Calculated properties

Task: estimate the RPBE//r2SCAN+rVV10 result for the reaction C7H18NSi* + H2O → SiMe3(NEt2) + OH* at a full inhibitor layer of (diethylamino)trimethylsilane (bound by SiMe3(NEt2) → SiC7H18N* + ½ H2; 1.9 per nm²) on clean ruthenium (0001) surface (surface cell area 1.57 nm²) (remark: r2SCAN+rVV10 missed its lab check on layers' densities and losses; other bonds change too).
Answer: reaction energy between isolated reactants and isolated products -0.95 eV and byproduct desorption energy, E_des -1.03 eV

Task: estimate the r2SCAN+rVV10 result for the reaction [C4H9S]* + CoCp(CO)2 → [C4H9S]Co(C5H5)(CO)* + CO (CoCp(CO)2 = dicarbonyl(cyclopentadienyl)cobalt) at a full inhibitor layer of butanethiol (bound by BuSH → C4H9S* + ½ H2; 6.1 per nm²), less one molecule per cell, on bare Cu(111) (1.48 nm² cell) (remark: not checked against measurements).
Answer: final-state energy with products adsorbed, relative to reactants at infinite separation 0.96 eV and reaction energy between isolated reactants and isolated products 1.36 eV

Q: What does rev-vdW-DF2//r2SCAN+rVV10 give for the reaction C5H7O2* + H2O → Hacac + OH* at a full inhibitor layer of acetylacetone (enol) (bound by Hacac + OH* → C5H7O2* + H2O; 3.6 per nm²) on a-Al2O3 with an OH site density of 7.2 sites/nm² (surface cell area 1.11 nm²) (remark: r2SCAN+rVV10 missed its lab check on layers' densities and losses; one patch of a glass that a learned potential made; the slab has a lower form)?
A: The reaction energy between isolated reactants and isolated products is 0.14 eV.

Q: What does rev-vdW-DF2//r2SCAN+rVV10 give for the reaction O-[C3H9Si]* + MoCl5 → O-MoCl4* + [C3H9Si]Cl at a full inhibitor layer of (dimethylamino)trimethylsilane (bound by SiMe3(NMe2) + H* → SiC3H9* + C2H7N; 3.3 per nm²), less one molecule per cell, on Si0.5Ge0.5(100) whose mixed Si-Ge dimers bear OH on Si and H on Ge, on alternating sides of the row (surface cell area 1.22 nm²) (remark: not checked against measurements; one random arrangement of the alloy)?
A: The final-state energy with products adsorbed, relative to reactants at infinite separation is 0.33 eV and the reaction energy between isolated reactants and isolated products is -0.46 eV.

Task: estimate the rev-vdW-DF2//r2SCAN+rVV10 result for the reaction [O]* + Mo(cht)(CO)3 → [O]Mo(cht)(CO)2* + CO (Mo(cht)(CO)3 = tricarbonyl(cycloheptatriene)molybdenum) at a full inhibitor layer of acetic acid (bound by AcOH → C2H3O* + O* + ½ H2; 3.9 per nm²) on clean molybdenum (110) surface (surface cell area 1.54 nm²) (remark: not checked against measurements).
Answer: reaction energy between isolated reactants and isolated products 1.14 eV

Q: What does optB88-vdW//r2SCAN+rVV10 give for the reaction O-H* + HfCl4 → O-HfCl3* + HCl at a full inhibitor layer of pyridine (bound by pyridine → C5H4N* + H*; 2.0 per nm²) on model native oxide of Mo: a-MoO3, 4.1 OH nm⁻² (surface cell area 1.46 nm²) (remark: not checked against measurements; one patch of a glass that a learned potential made)?
A: The reaction energy between isolated reactants and isolated products is -1.28 eV.

Q: What does ωB97M-V//r2SCAN+rVV10 give for the reaction MoO2(acac)* + H2 → MoHO2* + Hacac on amorphous TiO2 surface with an OH density of 4.1 nm⁻² and chemisorbed O-MoO2(acac)* formed when MoO2(acac)2 reacts at O-H* and releases Hacac (surface cell area 1.46 nm²) (remark: not checked against measurements; one patch of a glass that a learned potential made; the precursor's own reaction is doubtful)?
A: The final-state energy with products adsorbed, relative to reactants at infinite separation is 0.50 eV, the reaction energy between isolated reactants and isolated products is 1.86 eV and the byproduct desorption energy, E_des is 1.36 eV.

Q: What does ωB97M-V//r2SCAN+rVV10 give for the reaction N-H* + Ru(tmm)(CO)3 → N-Ru(CO)3(tmm·H)* (Ru(tmm)(CO)3 = tricarbonyl(trimethylenemethane)ruthenium) at a full inhibitor layer of 1,2-ethanedithiol (bound by ethanedithiol + NH2* → C2H5S2* + NH3; 3.4 per nm²) on amorphous Si3N4 with 4.3 NH2 and 4.3 NH per nm² (1.16 nm² cell) (remark: not checked against measurements; its edge-sharing tetrahedra may be unusually reactive; one patch of a glass that a learned potential made; the reference layer relaxed to a lower form; the slab has a lower form)?
A: The final-state energy with products adsorbed, relative to reactants at infinite separation is 1.21 eV.

Task: estimate the r2SCAN+rVV10 result for the reaction ZrCp(NMe2)3 → Zr(NMe2)3* + C5H5* (ZrCp(NMe2)3 = (cyclopentadienyl)tris(dimethylamido)zirconium) on bare TiN(100) surface (surface cell area 1.16 nm²) (remark: not checked against measurements).
Answer: final-state energy with products adsorbed, relative to reactants at infinite separation -2.18 eV

Q: What does optB88-vdW//r2SCAN+rVV10 give for the reaction [C4H9O3P]H* + MoCl5 → [C4H9O3P]MoCl4* + HCl at a full inhibitor layer of butylphosphonic acid (bound by BuPO3H2 → PC4H10O3* + H*; 2.8 per nm²) on (0001) surface of wurtzite CoO bearing 5.7 bridging OH groups per square nanometre, representing cobalt native oxide (surface cell area 1.40 nm²) (remark: not checked against measurements; a chelated product may be lower; this method nearly closes the oxide's gap)?
A: The final-state energy with products adsorbed, relative to reactants at infinite separation is -1.38 eV.

Q: What does optB88-vdW//r2SCAN+rVV10 give for the reaction C4H9S* + H2 → BuSH + H* at a full inhibitor layer of butanethiol (bound by BuSH + OH* → C4H9S* + H2O; 3.8 per nm²) on disordered RuO2 layer on Ru(0001), with 3.8 OH per nm² (a model of ruthenium's native oxide) (surface cell area 1.57 nm²) (remark: r2SCAN+rVV10 missed its lab check on layers' densities and losses; its electronic state is in doubt; one patch of a glass that a learned potential made; other bonds change too)?
A: The reaction energy between isolated reactants and isolated products is 1.85 eV.

Task: estimate the RPBE//r2SCAN+rVV10 result for the reaction Si(nPr)(OMe)3 → C6H15O3Si* + H* (by C-H scission, on the surface's metal atoms; Si(nPr)(OMe)3 = trimethoxy(propyl)silane) on clean c-TaN(100), distorted (surface cell area 1.54 nm²) (remark: not checked against measurements; a structure isn't fully relaxed; its electronic state is in doubt; the ideal slab's distortion is peculiar to this cell).
Answer: final-state energy with products adsorbed, relative to reactants at infinite separation -0.26 eV